According to PBEsol, randomly placed interstitial C atoms in Co in P63/mmc (12.0 per 100 lattice sites, begun with parallel moments) has an average magnitude of the atomic magnetic moments of 1.22 μB and a maximum absolute atomic magnetic moment of 1.76 μB.